Compound	Symmetry	System	Method	Ionization potential [eV]
sodium molybdenum fluoride NaMoF$_6$	Fm$\bar{3}$m	(001)-oriented surface, 4.2 Å film	SOGGA	5.15